compound & case & theory & remark & result \\
\hline
amorphous InGaZnO$_4$ cooled from the melt at 270 K/ps & O atom (bonded to 3 In and 1 Ga at 1.87 to 2.38 Å), quenched, defect-free, sample ID 7 & HSE06 on r2SCAN geometries & such values missed their lab check; a learned potential made the glass & quadrupole coupling C_Q of ¹⁷O 3.01 MHz \\
amorphous In-Zn oxide (In:Zn = 1:1) & O atom (bonded to 3 In and 1 Zn at 1.98 to 2.17 Å), defect-free, quenched sample 3 & DFT (r2SCAN) & such values missed their lab check; a learned potential made the glass & quadrupole coupling C_Q of ¹⁷O 1.96 MHz; field-gradient asymmetry η 0.53 \\